Simulation summary

Au$_3$Cu(1 1 0) surface (space group No. 47), thickness t = 4.1 Å by r²SCAN -> average nearest-neighbor distance 2.675 Å, height difference between the highest and lowest nuclei in the film 2.088 Å, shortest interatomic contact 2.607 Å
Nb$_2$RuCo$_3$(10$\bar{1}$0) surface (space group No. 194), thickness t = 8.2 Å by r²SCAN -> average nearest-neighbor distance 2.454 Å, height difference between the highest and lowest nuclei in the film 6.871 Å, shortest interatomic contact 2.180 Å
Mg$_2$IrAl$_3$(10$\bar{1}$0) surface (space group No. 194), thickness t = 4.5 Å by r²SCAN -> average nearest-neighbor distance 2.700 Å, height difference between the highest and lowest nuclei in the film 3.078 Å, shortest interatomic contact 2.604 Å
Fe3Co2 (space group I4/mmm), (001) surface, 7.0 Å film by GGA-PBEsol -> average nearest-neighbor distance 2.400 Å, height difference between the highest and lowest nuclei in the film 5.530 Å, shortest interatomic contact 2.392 Å
Ba$_4$Sr$_3$Ca$_2$(1 0 0) surface (space group No. 12), thickness t = 9.0 Å by r²SCAN -> average nearest-neighbor distance 3.955 Å, height difference between the highest and lowest nuclei in the film 7.994 Å, shortest interatomic contact 3.545 Å
BaMg$_2$As$_2$(1 0 0) surface (space group No. 139), thickness t = 17.2 Å by HSE -> average nearest-neighbor distance 2.771 Å, height difference between the highest and lowest nuclei in the film 15.44 Å, shortest interatomic contact 2.507 Å
SrPbZn2O2S2 (space group P3m1), sheet, 2 layers by rev-vdW-DF2 -> average nearest-neighbor distance 2.168 Å, distance between the outermost atomic planes 21.39 Å, average interlayer distance d 11.93 Å
BaCaSi(0 1 0) surface (space group No. 62), thickness t = 10.0 Å by r²SCAN -> average nearest-neighbor distance 3.053 Å, height difference between the highest and lowest nuclei in the film 7.845 Å, shortest interatomic contact 2.885 Å
BaRu$_2$O$_6$(1 0 0) surface (space group No. 55), thickness t = 6.0 Å by r²SCAN -> average nearest-neighbor distance 1.950 Å, height difference between the highest and lowest nuclei in the film 4.802 Å, shortest interatomic contact 1.810 Å
W$_2$Fe$_3$P(10$\bar{1}$0) surface (space group No. 194), thickness t = 4.1 Å by r²SCAN -> average nearest-neighbor distance 2.396 Å, height difference between the highest and lowest nuclei in the film 2.720 Å, shortest interatomic contact 2.351 Å
Ta$_2$WMo$_8$(0 0 1) surface (space group No. 12), thickness t = 6.8 Å by r²SCAN -> average nearest-neighbor distance 2.599 Å, height difference between the highest and lowest nuclei in the film 5.755 Å, shortest interatomic contact 2.523 Å
Ru$_2$ZnAl$_3$(1 0 1) surface (space group No. 123), thickness t = 11.7 Å by r²SCAN -> average nearest-neighbor distance 2.514 Å, height difference between the highest and lowest nuclei in the film 10.93 Å, shortest interatomic contact 2.466 Å